Zr2FeAl3 (R-3m), spins parallel
functional: SOGGA
net magnetic moment: 0.26 μB per atom

RhNi6Cu5 (Immm)
functional: TM
net magnetic moment: 0.23 μB per atom

Mn₂Fe₃Pt₃ intermetallic (R3̄m)
functional: GGA-PBEsol
remark: not the ground state
net magnetic moment: 2.00 μB per atom

C1b MnPtSn
functional: HSE03
net magnetic moment: 1.41 μB per atom
lab value: saturation moment per atom = 1.17 μB (C1b)